{"formula": "PtRhCo6 (10-10) surface", "sg": "P-6m2, #187", "xc": "DFT-r2SCAN", "surface energy [J/m2]": 2.11}
{"formula": "Tc2Cu2Sr2O7", "sg": "P1, #1", "xc": "r²SCAN+U", "density [g/cm³]": 6.37, "energy above competing phases [meV/atom]": 66}
{"formula": "Ru2Co", "sg": "R-3m, #166", "xc": "DFT-r2SCAN", "remark": "the magnetic order is undecided", "largest atomic moment [μB]": 2.04, "magnetisation [T]": 0.56, "size of the spin polarisation at Fermi level [%]": 32, "lead of parallel spins over the best other order [meV per magnetic atom]": 1}
{"formula": "YMo2N5", "sg": "Pnma", "xc": "DFT-r2SCAN", "magnetic moment [μB/atom]": 0.00}
{"formula": "Sr3ScInSb4", "sg": "Cc", "xc": "DFT-r2SCAN", "volume [Å³/atom]": 35.2}
{"formula": "CrPoI", "sg": "C2/m, #12", "xc": "r²SCAN with spin-orbit coupling in second variation", "orbital moment of the most magnetic atom in r2SCAN [μB]": 0.065}
{"formula": "MoPtMgO6", "sg": "P-1, #2", "xc": "DFT-r2SCAN", "volume [Å³/atom]": 10.9}
{"formula": "AgCs3I2", "sg": "P-3m1, #164", "xc": "the RPA on the volume (on r²SCAN's orbitals)", "volume by the RPA [Å³ per atom]": 45.54}
{"formula": "Ir3NiCa4O14", "sg": "R-3m, #166", "xc": "DFT-r2SCAN", "shear modulus [GPa]": 84, "Young's modulus [GPa]": 214}
{"formula": "Os2Ti2Cu3O12", "sg": "Pn-3, #201", "xc": "r²SCAN+U", "density [g/cm³]": 7.13, "energy above competing phases [meV/atom]": -4}
{"formula": "VCu2O5", "sg": "C2/c, #15", "xc": "DFT-r2SCAN", "volume [Å³/atom]": 11.6}
{"formula": "SnAuLa", "sg": "P6_3mc, #186", "case": "reaction: uptake_N2", "xc": "the RPA on a reaction (on r²SCAN's orbitals)", "energy given off on taking up N2 by the RPA [eV per molecule]": 0.96}
{"formula": "TcMnO3", "sg": "R3c, #161", "case": "double counting: following, bands: pbesol, kelvin: 600", "xc": "PBEsol+DMFT at 600 K, paramagnetic", "paramagnet's gap by DMFT [eV]": 1.3, "paramagnet's largest lasting local moment along one axis by DMFT [μB]": 4.81, "largest instantaneous local moment along one axis by DMFT [μB]": 4.83}
{"formula": "zinc blende GaAs", "sg": "F-43m, #216", "xc": "r²SCANh", "computed band gap [eV]": 1.49, "expt.": "band gap = 1.4 eV (cubic, 298 K)"}
{"formula": "Ni2O3", "sg": "R-3, #148", "xc": "r²SCAN+U", "largest atomic moment [μB]": 1.55, "magnetisation [T]": 0.51, "lead of parallel spins over the best other order [meV per magnetic atom]": 4}
{"formula": "orthorhombic PtGe", "xc": "DFT-r2SCAN", "magnetic moment [μB/atom]": 0.00}
{"formula": "Hf2GeO2", "sg": "I4/mmm", "xc": "DFT-r2SCAN", "volume [Å³/atom]": 14.3}
{"formula": "Os2MgO6", "sg": "C2/m, #12", "xc": "DFT-r2SCAN", "density [g/cm³]": 8.72, "cohesive energy [eV/atom]": 5.42}
{"formula": "TiMg2", "sg": "P-3m1, #164", "xc": "optB86b-vdW", "density [g/cm³]": 2.69, "energy above competing phases [meV/atom]": 165, "states at Fermi level [per eV per atom]": 0.78}
{"formula": "Mo2O5", "sg": "P21/c", "xc": "a learned potential, on a structure that the potential relaxed and DFT didn't", "volume by a learned potential, on a structure that it relaxed and DFT didn't [Å³ per atom]": 11.51, "formation energy by a learned potential, on a structure that it relaxed and DFT didn't [eV per atom]": -1.961, "energy above rivals by a learned potential, on a structure that it relaxed and DFT didn't [meV per atom]": 28}
{"formula": "In2Zn2S5", "sg": "R3m, #160", "xc": "optB86b-vdW", "magnetic moment [μB/atom]": 0.00}
{"formula": "Nb3Te", "sg": "Pm-3n, #223", "xc": "DFT-r2SCAN", "bulk modulus [GPa]": 177}
{"formula": "NbAl2LiO6", "sg": "R3, #146", "xc": "DFT-r2SCAN", "shear modulus [GPa]": 109, "Young's modulus [GPa]": 273}
{"formula": "MnLiOF", "sg": "P3m1, #156", "xc": "r²SCAN+U", "bulk modulus [GPa]": 74}